First-principles data

Within r2SCAN, the point defect N_S in 2H-MoS₂ (2H polytype, at the measured lattice, charge 0, C3v symmetry, local vibrational mode: the 2nd highest of 3, 2-fold degenerate) is found to have a change in harmonic vibrational frequency on ¹⁵N labelling of the ¹⁴N atom of the defect of -17.4 cm^-1.
the gas-phase dissociation InMe3⁺ → InMe2 + CH3⁺ was studied in ωB97M-V//ωB97X-D3(BJ) (remark: not checked against measurements), where its reaction energy for dissociation at 0 K equals 4.41 eV.
Within optB88-vdW//rev-vdW-DF2, dissociation of adsorbed HCN into CN* and H* on Si-terminated TaSi₂(10-12) (remark: the same calculation in rev-vdW-DF2 missed its lab check; the surface itself rearranges) is found to have an intrinsic activation energy of the surface step, from the adsorbed reactant of 1.10 eV and an ETS relative to the gas-phase reactant of -0.93 eV.
wurtzite AlN with La on 8.33% of the cation sites (stress-free, one quasi-random Al44La4N48 cell) was studied in r2SCAN (remark: not checked against measurements), where its a lattice parameter equals 3.184 Å and its unit-cell parameter c equals 5.082 Å.
Within LDA on PBEsol geometries, hydrogen atoms inserted at random interstitial positions in cubic CoSi [#198] (c = 12.0/100 per lattice site) is found to have a Fermi-level DOS per atom of 0.42 states/(eV atom).
The W-F complex formed by replacing two Cu atoms with one W and one F in cubic Cu [#225] (supercell size: 108 sites) was studied in r2SCAN, where its pair separation r(W–F) for the most stable structure identified equals 2.07 Å.
the intermediate in the aqueous oxidation of the Ge-Ge bond of GeHF2-GeH3 (a cluster model of germanium) by HO2⁻ (3 further explicit waters, etchant at 1 mol/L, multistep oxidation; at this point: adduct) was studied in ωB97M-V/SMD//B3LYP-D4, where its Wiberg bond index of the Ge–Ge bond to the leaving group equals 0.94, its IAO partial charge of the central Ge equals 1.05 e, its leaving-germanium IAO charge equals 0.28 e and its Wiberg bond order of the new Ge–O bond equals 0.63.
Within r2SCAN, a Ga atom (bonded to 4 O; 3.14 Å from the defect) at an O vacancy holding two H (charge +2; as one H on metal and a hydroxyl; the missing O was bonded to 1 In and 3 Zn; nearest metals Zn at 1.9 Å, Zn at 2.0 Å, Zn at 2.4 Å, In at 2.6 Å and Ga at 3.1 Å) in amorphous oxide with a metal composition of In:Ga:Zn = 1:1:4 (remark: not checked against measurements; a learned potential made the glass; without the cell's charged background, about 0.2 eV higher per unit of positive charge; with the core hole its sign may differ) is found to have an initial-state Ga 1s core-level binding energy shift relative to the Ga average in the defect-free film of 0.52 eV and a defect-induced initial-state shift in the Ga 1s binding energy of the same atom of 0.18 eV.
The bound Br–vacancy pair, with the vacancy on the Ti site, in orthorhombic TiSi₂ [#70] (4 Ti and 10 Si around Br, with one Si hop giving V_Si + Si_Ti) was studied in RPBE on rescaled r²SCAN geometries (remark: not checked against measurements), where its binding energy of interstitial bromine to the vacancy excluding ZPE (positive for attraction) equals 2.57 eV and its energy released when the vacancy captures an interstitial Br atom (positive if exothermic, with r²SCAN zero-point correction) equals 2.57 eV.
Within DLPNO-CCSD(T)/CBS//B3LYP-D4 plus ωB97M-V/SMD solvation, the aqueous oxidation of the Si-Si bond of SiF3-SiH3 (a cluster model of silicon) by H2O2 (3 further explicit waters, etchant at 1 mol/L, multistep oxidation) (remark: this method missed its lab check) is found to have a reactant-complex free energy at 25 °C, referenced to the free reactants of 32.4 kJ mol⁻¹, an activation free energy from the separated reactants to the first transition state (Si–O bond formation) at 25 °C of 41.7 kJ mol⁻¹, a Gibbs energy change from the separated reactants to the first intermediate (adduct) at 25 °C of 40.0 kJ mol⁻¹, a Gibbs free energy change from the separated reactants to the second intermediate, an adduct, at 25 °C of 41.0 kJ mol⁻¹, a Gibbs energy of the third transition state relative to the separated reactants (Si-O forms, Si-Si breaks, O-O breaks and H transfer, 25 °C) of 65.4 kJ/mol and a product-complex free energy at 25 °C, referenced to the free reactants of -518.6 kJ mol⁻¹.
Within PBEsol, (La, Al) co-substituted perovskite SrTiO₃ (1 La on Sr sites and 1 Al on Ti sites per 4 formula units) (lowest-energy arrangement identified, (001) epitaxial film, biaxial misfit strain -2%, P2, apc ≤ bpc) (remark: the same calculation in r2SCAN+rVV10 missed its lab check; for one orientation of the dopants; r2SCAN+rVV10 missed a lab check of how strain shifts anatase's soft mode; omits the quantum motion that keeps real SrTiO3 non-polar) is found to have a soft-mode frequency ωs in the a direction of 169 cm^-1, an ω_soft (E ∥ b) of 71 cm^-1, a soft-mode wavenumber along c of 132 cm^-1, a soft-mode fraction of the ionic dielectric constant along a of 0.13, a Δε_soft/ε_ion along b of 0.12 and a soft-mode fraction of the ionic dielectric constant along c of 0.69.
H2 adsorbed on a full inhibitor layer of ethanol (bound by EtOH + OH* → C2H5O* + H2O; 5.4 per nm²) on non-crystalline Al₂O₃ with 7.2 surface OH groups per square nanometer (lateral cell area: 1.11 nm²) was studied in optB88-vdW//r²SCAN+rVV10 (remark: r2SCAN+rVV10 missed its lab check on layers' densities and losses; one patch of a glass that a learned potential made; the reference surface relaxed to a lower form; the slab has a lower form), where its non-dissociative adsorption energy (negative if bound) equals -0.09 eV.
the gas-phase dissociation NiCl2(cod)⁺ (rearranged) → NiCl(cod) + Cl⁺ (cod: 1,5-cyclooctadiene) was studied in ωB97M-V//ωB97X-D3(BJ) (remark: not checked against measurements; the double hybrid and the other functionals disagree; spin-contaminated), where its reaction energy for dissociation at 0 K equals 7.27 eV.
Within LAK ΔSCF on r²SCAN geometries, an O atom (neighbours Ga at 1.87 Å (which has 4 O), Ga at 1.87 Å (5 O), Ga at 1.90 Å (5 O)) in amorphous oxide with a metal composition of In:Ga:Zn = 2:2:1 (quenched structure 2, no defects) (remark: not checked against measurements; a learned potential made the glass) is found to have an O 1s binding energy relative to the average for oxygen in the defect-free film of 0.93 eV.
Within LC-ωPBE, an N(Al)3 dangling-bond defect near the Al₀.₂₅Ga₀.₇₅N(0001)/Al₂O₃ interface (1.1 Å into the Al0.25Ga0.75N from interface 2, the N face, (000-1), of Al0.25Ga0.75N against Al2O3, total charge 0, reaction: N• + H2 → N-H + H) (remark: one path at one site in one model; the start was held apart, and is no minimum; the H2 is bound to the site; the released atom ends up bonded, not free; a doubtful saddle; no saddle lies above both ends; not checked against measurements) is found to have an energy barrier from the initial state to the transition state of 0.00 eV.
Within ωB97M-V/SMD//B3LYP-D4, the aqueous Si-Si cleavage reaction between H₃PO₄ and the Si(OH)₃-SiH₃ cluster model of silicon (3 additional explicit water molecules, 1 M etchant, associative mechanism) (remark: this method missed its lab check) is found to have a reactant-complex free energy at 25 °C, referenced to the free reactants of 19.7 kJ mol⁻¹, a free energy ΔG of the reaction intermediate referenced to infinitely separated reactants (adduct, 25 °C) of 59.2 kJ mol⁻¹, a TS2 free energy relative to the sum of the isolated reactants (Si-Si breaking, transfer of 3 H, T = 25 °C) of 97.9 kJ mol⁻¹ and a product-complex free energy at 25 °C, referenced to the free reactants of -99.7 kJ mol⁻¹.
Within r²SCAN+rVV10, one triplet O2 molecule in amorphous HfSiO₄ network (at rest in the lowest-energy site of one cell, centered 2.68 Å from the nearest atom of the pristine glass, shortest O–O contact 2.68 Å) (remark: a learned potential made the glass; the search can miss sites where the gas takes an electron or reacts) is found to have a harmonic wavenumber ν̃ of the highest-frequency guest mode in a rigid glass matrix of 1630 cm^-1, a 2nd highest harmonic frequency of the guest (host atoms fixed) of 190 cm^-1, a guest harm. vib. freq. (3rd highest, glass fixed) of 170 cm^-1, a 4th highest guest harmonic frequency in the frozen-host approximation of 120 cm^-1, a 5th highest guest harmonic frequency in the frozen-host approximation of 90 cm^-1 and a 6th highest guest harmonic frequency in the frozen-host approximation of 90 cm^-1.
Within harmonic transition-state theory on RPBE//rev-vdW-DF2, the decomposition of adsorbed Al(CH₃CH(CH₂)CH₃)Cl₂ to adsorbed AlCl₂ and CH₃CH(CH₂)CH₃ on aluminum-terminated Al₃Ta(110) is found to have a log10 of the forward rate coefficient in s⁻¹ at 200 °C of 7.1, a log10 of the forward rate coefficient in s⁻¹ at 300 °C of 8.1, a log10 of the forward rate coefficient in s⁻¹ at 400 °C of 8.8, a base-10 logarithm of the per-site reverse rate constant in s⁻¹ at 300 °C and unit coverages of 10.7 and a log10 of the reaction probability per gas-surface collision at 300 °C of -2.1.
gaseous SiH2(OH)2 (name: dihydroxysilane) was studied in binary-encounter-Bethe (BEB) theory on Hartree-Fock orbitals with an ωB97M-V threshold (remark: not checked against measurements), where its electron-impact TICS at 12 eV equals 0.0402 Å², its electron-impact TICS at 15 eV equals 0.453 Å², its electron-impact TICS at 20 eV equals 1.75 Å², its electron-impact TICS at 30 eV equals 4.03 Å², its electron-impact TICS at 50 eV equals 6.07 Å² and its electron-impact TICS at 70 eV equals 6.68 Å².
the gas-phase addition WO2Cl2 + Si2H6 → W(SiH3O)2Cl2 was studied in CCSD(T)//ωB97X-D3(BJ) (remark: not checked against measurements; strong spin-orbit coupling is left out), where its ΔHr(T = 298 K) equals -45.9 kJ mol⁻¹.
F-doped amorphous In-Ga-O (one F_O, In:Ga = 2:1) (for EF at the conduction band minimum and ½F₂ and ½O₂ reservoirs, at the oxygen site formerly bound to gallium at 1.92 and 1.94 Å and indium at 2.06 Å) was studied in HISS (remark: a learned potential made the glass; not checked against measurements; one site in one model; includes a lasting rearrangement of the glass), where its formation energy in charge state +1 equals -1.36 eV.
Within PBEsol with a finer k-mesh on r²SCAN+rVV10 geometries, the short-circuited Mo(110)/Pca2_1-Hf₀.₅Zr₀.₅O₂(001)/Mo(110) heterostructure (single-domain ordered alloy film of 8 cation planes, atomically sharp contacts to bcc molybdenum strained to match it, P with respect to cubic fluorite, 1/2 additional oxygen per outermost cation at the upper contact, polarized toward that contact) (remark: the same calculation in HSE06 missed its lab check) is found to have an electron Schottky barrier height with polarization pointing away from the interface of 1.36 eV, an EC − EF at the interface that the polarisation points towards of 1.28 eV, a p-type Schottky barrier with polarisation pointing away from the interface of 2.68 eV and a φBp at the interface where P points from the film into the electrode of 2.76 eV.
Within r²SCAN with semicore states, a Ga atom (bonded to 4 O at 1.81 to 1.92 Å) in amorphous In-Ga oxide (In:Ga = 1:5) (defect-free, quenched sample 1) (remark: such values missed their lab check; a learned potential made the glass) is found to have a C_Q (e²qQ/h) of ⁷¹Ga of 26.0 MHz.
Within one-shot HSE06 on r²SCAN+rVV10 orbitals and geometries, a free-standing (100) slab of polar orthorhombic (Pca21) ZrO₂ with 4 cation layers (polar axis ∥ c, double-sided H₂O adsorption at 2 per 26 Å² per face) (remark: this method missed its lab check; sensitive to the arrangement of H; the k-mesh can miss a band edge) is found to have a depth of the bulk valence band maximum below the average of the two surface vacuum levels of 7.03 eV.